First-principles data

When Cu3Al (Imm2) (using the Ag3Al cell parameters) is calculated with GGA-PBEsol, the min. optical phonon freq. at Γ (imag. as negative) is 64.22 cm-1.
When Na2ScO6Br (R-3) (using the Na2ScO6I cell parameters) is calculated with r²SCAN, the calculated E_gap is 1.08 eV.
We ran GGA-PBEsol on La2PtCuGe2 (P-6m2) and found that its in-plane ρλ product is 15.33 10⁻¹⁶ Ω m², its Poisson's ratio (Voigt–Reuss–Hill average) is 0.326, its longitudinal wave speed c_L in a polycrystal is 4.056 km/s, its transverse sound velocity v_t of the polycrystalline aggregate is 2.062 km/s and its θ_D from elastic constants is 245.8 K.
When CoAl2 (I4/mmm) is calculated with optPBE-vdW, the density of states N(E) averaged over approximately E_F ± 0.2 eV is 0.538 states/eV per atom, the average Fermi velocity is 2.980 10⁵ m/s, the G_H is 60.32 GPa, the modulus of elasticity (Hill average) is 157.9 GPa, the C11 is 163.9 GPa and the C12 is 141.7 GPa.
We ran r²SCAN on Ta2Nb2CN (P3m1) (-2% equibiaxial strain in (11-20)) and found that its calculated E_gap is 0.00 eV.
We ran LDA on Ba2Sr2Ti2Se7S (P1) (remark: doubtful: it includes the strain energy of another functional's geometry) and found that its energy relative to the composition-weighted average of BaSrTiS4 and BaSrTiSe4 in their P21/m forms is -2.746 meV/atom.
We ran GGA-PBEsol on Zr4CdSiC2 (P-6m2) and found that its density of states N(E) averaged over approximately E_F ± 0.2 eV is 0.532 states/eV per atom, its G_H is 64.61 GPa, its modulus of elasticity (Hill average) is 166.8 GPa, its C11 is 239.4 GPa, its C12 is 88.08 GPa and its C13 is 79.07 GPa.
We ran GGA-PBEsol on K2MgZnF6 (Fm-3m) and found that its ε(0) is 8.0.
When NiAuPb2 (P-3m1) is calculated with N12-SX, the density of states N(E) averaged over approximately E_F ± 0.2 eV is 0.412 states/eV per atom and the average Fermi velocity is 9.679 10⁵ m/s.
When Hg4S3Se (Pmn21) is calculated with PET-OMat-S (machine-learned potential), the V/N is 27.9 Å3/atom.
We ran HSE06 on CoPdSn2 (P-3m1) and found that its heat of formation is -0.17 eV atom⁻¹.
We ran PBEsol0 on chalcopyrite CdGeAs2 and found that its V/N is 24.5 Å3/atom.
We ran PET-OMAD-S (machine-learned potential) on PtSe (R3m) (+1% equibiaxial strain in (0001)) (remark: without LO-TO splitting) and found that its highest Γ-point phonon frequency is 221 cm-1.
When delafossite CuInO2 (+1% [0001] uniaxial strain) is calculated with r²SCAN, the calculated E_gap is 0.61 eV.
When NbV2Mn3Al6 (Imm2) is calculated with LDA, the heat of formation is -0.26 eV atom⁻¹.
We ran SCAN+rVV10 on KSmSe2 (R-3m) (at p = 1 GPa) and found that its V/N is 29.2 Å3/atom.
When Y3CuSnS7 (P63) (+1% biaxial strain in the (0001) plane) is calculated with r²SCAN, the ε(0) is 15.7.
When TaTi2Mo3Al2 (C2) is calculated with rVV10, the calculated E_gap is 0.00 eV.
We ran PET-OMAD-S (machine-learned potential) on Si3C (P31m) and found that its V/N is 14.6 Å3/atom.
We ran r²SCAN on Cs2RbKClF3 (Pm) and found that its average electronic part of the relative permittivity is 2.198 and its n_∞ (orientational average) is 1.483.
We ran GGA-PBEsol on Al3PAs2 (I-4m2) (at p = 1 GPa) and found that its V/N is 21.8 Å3/atom.
When AgHg2TlTe4 (I-42m) is calculated with r²SCAN, the heat of formation is -0.18 eV atom⁻¹.
When CuScSe2 (P3m1) is calculated with r²SCAN (remark: without LO-TO splitting), the highest Γ-point phonon frequency is 330 cm-1.
When CuAg (P4/nmm) is calculated with HSE06 (remark: doubtful: the k-mesh, or the interpolation on it, may be too coarse), the density of states N(E) averaged over approximately E_F ± 0.2 eV is 0.224 states/eV per atom and the average Fermi velocity is 12.17 10⁵ m/s.
When Ti2PdCoZn2In2 (P-4m2) is calculated with PET-OMat-S (machine-learned potential), the heat of formation is -0.24 eV atom⁻¹.
When Hf3TiC2N2 (P4/mmm) is calculated with r²SCAN+SOC, the density of states N(E) averaged over approximately E_F ± 0.2 eV is 0.245 states/eV per atom.
When BaSrCu2Cr2As4 (C222) is calculated with GGA-PBEsol, the heat of formation is -0.50 eV atom⁻¹.
We ran r²SCAN on Ba2In3Sn (Cm) and found that its D_calc is 6.129 g/cm3, its avg. NN distance r_NN is 3.174 Å, its a-axis length is 12.35 Å, its b-axis lattice constant is 4.955 Å, its length of lattice vector c is 8.298 Å and its β angle of the conventional unit cell is 128.0 degrees.
We ran PET-OMAD-S (machine-learned potential) on NbRuRhPt (Pmmm) and found that its V/N is 14.5 Å3/atom.
When Al2In (C2/m) is calculated with GGA-PBEsol, the mean bond length between the Al site and its 12 nearest neighbours is 3.029 Å.
We ran GGA-PBEsol on Ru7Rh (Cmm2) and found that its bulk resistivity at room temperature is 8.9 μΩ cm.
We ran MACE-MPA-0 (machine-learned potential) on RhPtNiAl3 (P3m1) (-4.5% equibiaxial strain in (0001)) and found that its ΔE vs. the undeformed cell is 58.74 meV/atom and its direction-averaged in-plane stress σ_ip (positive for tension) is -15.79 GPa.